crystal; symmetry; method; remark; energy difference ΔE with respect to the C2 phase [meV atom⁻¹]
rhombohedral ordered Hf0.5Ti0.5; R-3m, rhombohedral; TPSS; doubtful: it includes the strain energy of another functional's geometry; 90.72
high quartz (silica); -; DFT (r2SCAN); doubtful: it includes the strain energy of another functional's geometry; -36.75